According to r2SCAN+rVV10, C₂₄H₄₄Cu₂O₁₀ (P1̄) has an incompressibility of 8 GPa. According to r2SCAN, Al₂GaPd₄Mg (R3̄m) (remark: metallic, and in good metals electrons carry most of the heat) has a B/G of 3.02, a v_l of 5.11 km/s, a shear wave velocity of 2.45 km/s, an average acoustic velocity of 2.75 km/s, a Debye temperature of 336 K and a minimum lattice thermal conductivity κ_min of 0.93 W/m·K.